DFT results

Task: estimate the r2SCAN result for Sc3TiTa3N8 (R-3m).
Answer: position of the reflectivity dip 540 nm and dip reflectivity R_dip 17 %

Q: What does r2SCAN give for Ti4GeC2Sb (P-6m2, no. 187)?
A: The position of the reflectivity dip is 430 nm and the dip reflectivity R_dip is 39 %.

Q: What does r2SCAN give for SrAgSi (I-4m2)?
A: The position of the reflectivity dip is 420 nm and the dip reflectivity R_dip is 33 %.

Q: What does r2SCAN+rVV10 give for CaLa4Sb5 (Immm)?
A: The position of the reflectivity dip is 540 nm and the dip reflectivity R_dip is 30 %.

Task: estimate the r2SCAN result for GdRhIn (P-62m, no. 189).
Answer: position of the reflectivity dip 690 nm and dip reflectivity R_dip 48 %

Q: What does r2SCAN+rVV10 give for CaAc2InN (P4/mmm)?
A: The position of the reflectivity dip is 400 nm and the dip reflectivity R_dip is 40 %.

Q: What does r2SCAN give for La6Zn5Al (Cmmm, no. 65)?
A: The position of the reflectivity dip is 620 nm and the dip reflectivity R_dip is 59 %.

Q: What does r2SCAN+rVV10 give for Y8C3O (R-3m, no. 166)?
A: The position of the reflectivity dip is 510 nm and the dip reflectivity R_dip is 26 %.

Q: What does r2SCAN+rVV10 give for Zr2TiTe6 (C2/m, no. 12)?
A: The position of the reflectivity dip is 540 nm and the dip reflectivity R_dip is 30 %.

Q: What does r2SCAN give for Ho5Tl3 (I4/mcm, no. 140)?
A: The position of the reflectivity dip is 470 nm and the dip reflectivity R_dip is 30 %.

Task: estimate the r2SCAN result for Yb (P63/mmc).
Answer: position of the reflectivity dip 690 nm and dip reflectivity R_dip 55 %

Task: estimate the r2SCAN result for MgSn2 (Fddd, no. 70).
Answer: position of the reflectivity dip 690 nm and dip reflectivity R_dip 79 %

Task: estimate the r2SCAN result for ZrIr (Pm-3m).
Answer: position of the reflectivity dip 550 nm and dip reflectivity R_dip 29 %

Task: estimate the r2SCAN+rVV10 result for Cu2Sb2S5 (C2/m, no. 12).
Answer: position of the reflectivity dip 740 nm and dip reflectivity R_dip 26 %

Q: What does r2SCAN give for Zr4InC2 (R-3m, no. 166)?
A: The position of the reflectivity dip is 510 nm and the dip reflectivity R_dip is 42 %.

Q: What does r2SCAN give for HfTiMn (Imma, no. 74)?
A: The position of the reflectivity dip is 740 nm and the dip reflectivity R_dip is 53 %.